Simulation summary

## CrRh$_4$RuAl$_2$ (P4/mmm, tetragonal)
LDA results
formation energy: -0.42 eV per atom

## SmCoGe (P4/nmm, tetragonal)
r2SCAN results
remark: doubtful: it includes the strain energy of another functional's geometry
formation energy: -0.50 eV per atom